We ran hybrid DFT (HSE06) on KLiMgTe2 (P3m1) and found that its bulk modulus K is 23 GPa.

When NbTeS4 (C2/m) is calculated with rVV10, the mean density of states in a window of roughly ±0.4 eV centred on E$_F$ is 0.527 states/eV per atom and the highest Gamma-point phonon wavenumber of the calculated cell is 300.1 cm-1.

When Tl$_3$TeBr (#12) (-3% isotropic strain within the (100) plane) is calculated with hybrid DFT (HSE06), the volume is 37 Å³/atom.

When Lu$_3$ScB$_8$ (#191) (+2% isotropic strain within the (11$\bar{2}$0) plane) is calculated with r²SCAN+SOC, the mean density of states in a window of roughly ±0.4 eV centred on E$_F$ is 0.272 states/eV per atom, the total energy per atom referenced to zero strain is 12.40 meV per atom and the avg. in-plane stress (+ = tension) is 8.751 GPa.

When CoGe$_2$ (#225) (with the lattice vectors of CoSi$_2$) is calculated with DFT (r2SCAN), the magnetic moment is 0.0 μB/atom.

When ordered SrSb$_{0.5}$As$_{2.5}$ (#8) is calculated with rev-vdW-DF2 (remark: doubtful: it includes the strain energy of another functional's geometry), the formation energy is -0.5 eV/atom.

When CsBrF$_2$ (#58) (+1.5% isotropic strain within the (010) plane) is calculated with hybrid DFT (HSE06), the calculated electronic band gap is 5.2 eV.

When ordered Na$_{0.5}$Cs$_{0.5}$SrCl$_3$ (#146) is calculated with TPSS (remark: doubtful: it includes the strain energy of another functional's geometry), the formation energy is -2.3 eV/atom.

We ran DFT-PBEsol on Tl2Ga3P3S3 (Pm) (on the lattice of Tl2In3P3S3) (remark: without LO-TO splitting) and found that its highest Γ-point phonon frequency is 355 cm-1.

We ran DFT-PBEsol on ordered Ga$_{0.6}$Al$_{0.4}$As$_{0.2}$Sb$_{0.8}$ (#160) (uniaxial ε_[0001] = -2.4%, ε$_⊥$ = 0) (remark: without LO-TO splitting) and found that its highest Γ-point phonon frequency is 338 cm-1.

We ran MACE-MPA-0 (machine-learned potential) on Ti$_4$LiAg (#123) and found that its lowest optical-branch frequency at the BZ center (negative for an imaginary mode) is 66.56 cm-1.

We ran AM05 on ordered GaP$_{0.25}$As$_{0.25}$Sb$_{0.5}$ (#25) (remark: without LO-TO splitting) and found that its highest Γ-point phonon frequency is 321 cm-1.